O$_2$Ti (space group No. 225), on the lattice of HfO2 by GGA-PBEsol -> Poisson's ratio (Hill) 0.348; vs experiment: unstrained O2Ti (rutile, P42/mnm): Poisson's ratio 0.27 (ceramic, fully dense)
VNbO4 (space group Cmmm), +1% biaxial strain in the (100) plane by GGA-PBE -> magnetic moment per atom 0.32 μB per atom
Sc4Y3N7 (space group C2/m) by r2SCAN+D3(BJ) (remark: doubtful) -> electron effective mass 0.22 m_e
LaO$_3$Sc (space group No. 156) by SevenNet-l3i5+D3(BJ) (machine-learned potential) -> lowest zone-center optical phonon frequency (negative if imaginary) 123.9 cm-1